DFT results

Zn2SnO4 (P4122), La on Sn's site
functional: r²SCAN
remark: this charge state isn't settled
Q_Bader(La), q = +1: 2.06 e

Si2CN4 (silicon carbodiimide nitride) (#41), substitutional lanthanum impurity at the carbon site
functional: r²SCAN
Q_Bader(La), q = +3: 1.98 e
Q_Bader(La), q = +2: 2.01 e
Q_Bader(La), q = +1: 1.96 e
Q_Bader(La), q = -1: 1.93 e
Q_Bader(La), q = -2: 1.96 e

pristine hexagonal La2O3(0001), top La atom (originally bonded to 6 O) carrying 1 tfac (the surface has 1 H on its O atoms; tfac = trifluoroacetylacetonate), 1.20 nm² surface cell
functional: r²SCAN+rVV10
Bader charge of the La atom: 2.10 e
total net charge on the ligands (Bader): -0.87 e
distance the La atom is displaced outwards: -0.02 Å
shortest bond length between the La atom and the surface: 2.31 Å
number of bonds anchoring the lanthanum atom to the surface that remain: 6

MgZn3Se4 (P-43m), La on Mg's site, an ordered alloy
functional: r²SCAN
Q_Bader(La), q = +1: 1.84 e